DFT results

Task: estimate the DFT (r2SCAN) result for hexagonal Ir6Ga3Sn2B2 (P-62m, hexagonal).
Answer: elastic constant (C11) 310 GPa, elastic constant (C12) 157 GPa, elastic constant (C13) 120 GPa, elastic constant (C33) 478 GPa and elastic constant (C44) 87.7 GPa

Q: What does DFT (r2SCAN) give for rhombohedral CaZn(CO3)2 (R-3, rhombohedral)?
A: The elastic constant (C15) is -14.1 GPa.

Task: estimate the DFT (r2SCAN) result for hexagonal Y3InN (P63/mmc, hexagonal).
Answer: elastic constant (C11) 157 GPa, elastic constant (C12) 34.6 GPa, elastic constant (C13) 25.9 GPa, elastic constant (C33) 158 GPa and elastic constant (C44) 30.6 GPa

Task: estimate the DFT (r2SCAN) result for hexagonal LaIr3Zn2 (P6/mmm, hexagonal).
Answer: elastic constant (C11) 269 GPa, elastic constant (C12) 142 GPa, elastic constant (C13) 116 GPa, elastic constant (C33) 315 GPa and elastic constant (C44) 71.2 GPa

Task: estimate the r²SCAN+rVV10 result for triclinic C12H8N2NaO8P (P-1, triclinic).
Answer: elastic constant (C11) 38.2 GPa, elastic constant (C12) 6.5 GPa, elastic constant (C13) 11.1 GPa, elastic constant (C22) 99.0 GPa, elastic constant (C23) 1.3 GPa and elastic constant (C33) 29.1 GPa

Q: What does DFT (r2SCAN) give for ZrNiRhAu (Pmmm)?
A: The elastic constant (C44) is 104 GPa, the elastic constant (C55) is 115 GPa and the elastic constant (C66) is 103 GPa.

Task: estimate the r²SCAN+rVV10 result for La2GaSb (Cmcm).
Answer: elastic constant (C44) 18.3 GPa, elastic constant (C55) 62.6 GPa and elastic constant (C66) 19.9 GPa

Task: estimate the DFT (r2SCAN) result for tetragonal CuAlGeS4 (I-4, tetragonal).
Answer: elastic constant (C16) -0.4 GPa

Task: estimate the DFT (r2SCAN) result for HfMnAl2 (Cmcm).
Answer: elastic constant (C44) 78.1 GPa, elastic constant (C55) 123 GPa and elastic constant (C66) 68.0 GPa

Q: What does DFT (r2SCAN) give for monoclinic Sc6SbAs2Te3 (C2/m, monoclinic)?
A: The elastic constant (C11) is 152 GPa, the elastic constant (C12) is 29.4 GPa, the elastic constant (C13) is 34.9 GPa, the elastic constant (C22) is 135 GPa, the elastic constant (C23) is 57.7 GPa and the elastic constant (C33) is 128 GPa.

Task: estimate the r²SCAN+rVV10 result for triclinic C5H8LiNO4 (P1, triclinic).
Answer: elastic constant (C11) 83.0 GPa, elastic constant (C12) 29.3 GPa, elastic constant (C13) 23.8 GPa, elastic constant (C22) 88.0 GPa, elastic constant (C23) 18.0 GPa and elastic constant (C33) 35.9 GPa

Task: estimate the DFT (r2SCAN) result for orthorhombic SrB2S4 (Cccm, orthorhombic).
Answer: elastic constant (C11) 171 GPa, elastic constant (C12) 20.3 GPa, elastic constant (C13) 19.6 GPa, elastic constant (C22) 75.1 GPa, elastic constant (C23) 28.1 GPa and elastic constant (C33) 74.6 GPa

Q: What does r²SCAN+rVV10 give for C14H16 (P-1)?
A: The elastic constant (C44) is 5.4 GPa, the elastic constant (C55) is 5.4 GPa, the elastic constant (C66) is 6.8 GPa, the elastic constant (C14) is 1.3 GPa, the elastic constant (C15) is 1.3 GPa and the elastic constant (C16) is -1.3 GPa.

Task: estimate the DFT (r2SCAN) result for triclinic Sr2(Se2O5)(SeO3) (P-1, triclinic).
Answer: elastic constant (C44) 13.9 GPa, elastic constant (C55) 29.0 GPa, elastic constant (C66) 12.2 GPa, elastic constant (C14) -1.1 GPa, elastic constant (C15) -7.3 GPa and elastic constant (C16) 1.0 GPa

Task: estimate the DFT (r2SCAN) result for monoclinic Cu2In2SeS3 (C2, monoclinic).
Answer: elastic constant (C46) 0.8 GPa

Task: estimate the DFT (r2SCAN) result for Na3BP2 (P21/c).
Answer: elastic constant (C46) 3.1 GPa

Q: What does DFT (r2SCAN) give for orthorhombic Dy3Pt2Ga9 (Immm, orthorhombic)?
A: The elastic constant (C44) is 74.4 GPa, the elastic constant (C55) is 84.0 GPa and the elastic constant (C66) is 40.4 GPa.

Q: What does r²SCAN+rVV10 give for trigonal Bi4In2S9 (P-3c1, trigonal)?
A: The elastic constant (C11) is 101 GPa, the elastic constant (C12) is 64.6 GPa, the elastic constant (C13) is 59.3 GPa, the elastic constant (C33) is 90.7 GPa, the elastic constant (C44) is 25.4 GPa and the elastic constant (C14) is -1.6 GPa.

Q: What does DFT (r2SCAN) give for orthorhombic ZrPdPt4 (Cmcm, orthorhombic)?
A: The elastic constant (C11) is 313 GPa, the elastic constant (C12) is 196 GPa, the elastic constant (C13) is 197 GPa, the elastic constant (C22) is 308 GPa, the elastic constant (C23) is 185 GPa and the elastic constant (C33) is 311 GPa.

Task: estimate the r²SCAN+rVV10 result for monoclinic Ca2GaGeP (P21/m, monoclinic).
Answer: elastic constant (C44) 25.3 GPa, elastic constant (C55) 18.3 GPa, elastic constant (C66) 31.7 GPa, elastic constant (C15) 10.5 GPa, elastic constant (C25) 1.4 GPa and elastic constant (C35) 3.5 GPa

Task: estimate the DFT (r2SCAN) result for IrCuGa3 (C2/m).
Answer: elastic constant (C46) -1.1 GPa

Q: What does DFT (r2SCAN) give for Co4Al3Ge (Pmmm)?
A: The elastic constant (C11) is 284 GPa, the elastic constant (C12) is 130 GPa, the elastic constant (C13) is 133 GPa, the elastic constant (C22) is 348 GPa, the elastic constant (C23) is 83.6 GPa and the elastic constant (C33) is 351 GPa.

Task: estimate the DFT (r2SCAN) result for Sc2MgNb (Cmmm).
Answer: elastic constant (C44) 26.3 GPa, elastic constant (C55) 51.6 GPa and elastic constant (C66) 59.6 GPa

Task: estimate the DFT (r2SCAN) result for orthorhombic HfNbMo4 (Cmmm, orthorhombic).
Answer: elastic constant (C11) 345 GPa, elastic constant (C12) 136 GPa, elastic constant (C13) 188 GPa, elastic constant (C22) 350 GPa, elastic constant (C23) 132 GPa and elastic constant (C33) 342 GPa

Task: estimate the r²SCAN+U result for monoclinic Bi6VO8(PO4)2 (C2, monoclinic).
Answer: elastic constant (C44) 38.0 GPa, elastic constant (C55) 46.8 GPa, elastic constant (C66) 21.2 GPa, elastic constant (C15) -16.4 GPa, elastic constant (C25) -6.3 GPa and elastic constant (C35) -14.1 GPa

Task: estimate the DFT (r2SCAN) result for monoclinic Sc2CoSi2 (C2/m, monoclinic).
Answer: elastic constant (C11) 226 GPa, elastic constant (C12) 83.9 GPa, elastic constant (C13) 61.4 GPa, elastic constant (C22) 219 GPa, elastic constant (C23) 59.0 GPa and elastic constant (C33) 238 GPa

Task: estimate the DFT (r2SCAN) result for orthorhombic Cr2Ni3B6 (Amm2, orthorhombic).
Answer: elastic constant (C44) 162 GPa, elastic constant (C55) 162 GPa and elastic constant (C66) 163 GPa

Task: estimate the DFT (r2SCAN) result for tetragonal Y2PdIn8 (P4/mmm, tetragonal).
Answer: elastic constant (C11) 113 GPa, elastic constant (C12) 37.1 GPa, elastic constant (C13) 47.6 GPa, elastic constant (C33) 110 GPa, elastic constant (C44) 27.5 GPa and elastic constant (C66) 27.8 GPa

Task: estimate the DFT (r2SCAN) result for tetragonal YRu2Ga2B (P4/mmm, tetragonal).
Answer: elastic constant (C11) 379 GPa, elastic constant (C12) 85.9 GPa, elastic constant (C13) 67.8 GPa, elastic constant (C33) 282 GPa, elastic constant (C44) 66.9 GPa and elastic constant (C66) 114 GPa

Task: estimate the DFT (r2SCAN) result for orthorhombic VCr2Ge (Ama2, orthorhombic).
Answer: elastic constant (C11) 320 GPa, elastic constant (C12) 29.1 GPa, elastic constant (C13) 25.4 GPa, elastic constant (C22) 271 GPa, elastic constant (C23) 45.8 GPa and elastic constant (C33) 283 GPa

Task: estimate the r²SCAN+rVV10 result for cubic CsHgCl3 (Pm-3m).
Answer: elastic constant (C11) 61.5 GPa, elastic constant (C12) 25.2 GPa and elastic constant (C44) 11.9 GPa

Q: What does DFT (r2SCAN) give for monoclinic La5Al4 (C2/m, monoclinic)?
A: The elastic constant (C44) is 36.0 GPa, the elastic constant (C55) is 21.5 GPa, the elastic constant (C66) is 32.1 GPa, the elastic constant (C15) is 19.7 GPa, the elastic constant (C25) is -0.7 GPa and the elastic constant (C35) is 13.4 GPa.